Computed values

Pd4In3Al (P4/mmm) | r²SCAN+SOC (remark: doubtful: it includes the strain energy of another functional's geometry) | formation energy per atom -0.64 eV atom⁻¹
VAlO3 (P21/m) | vdW-DF2 (remark: not the ground state; doubtful: it includes the strain energy of another functional's geometry) | formation energy per atom -2.88 eV atom⁻¹